DFT-PBEsol run on CaSnSe2 [R-3m] finished: incompressibility = 53 GPa
MACE-MPA-0 (machine-learned potential) run on Na2CdZn3AlGaSe8 [P1, triclinic] (remark: without LO-TO splitting) finished: highest phonon wavenumber at q = 0 (without LO–TO splitting) = 347 cm^-1
M06-SX run on Co3InN [Pm-3m] finished: net spin moment = 0.61 μ_B/atom
PET-OMat-S (machine-learned potential) run on Fe2CoNi5 [P2/m, monoclinic] finished: formation enthalpy = -0.06 eV/atom
DFT-HSE06 run on KNaCdSnS4 [I-4, tetragonal] finished: computed Eg = 3.01 eV
DFT-HSE06 run on aluminium sulfide (Al2S3) [Imm2, orthorhombic] finished: computed minimum direct band gap = 3.054 eV [experimental value: Al2S3 (α, P61): band gap 4.1 eV (300 K)]
DFT-r2SCAN run on Sr2Ca2Ru4SiGe3 [I4mm, tetragonal] finished: lowest q = 0 optical phonon frequency ν_opt (minus sign if imaginary) = 102.0 cm^-1
MACE-MPA-0 (machine-learned potential) run on Cu3Ir4Ge2 [P-3m1, trigonal] finished: formation enthalpy = -0.04 eV/atom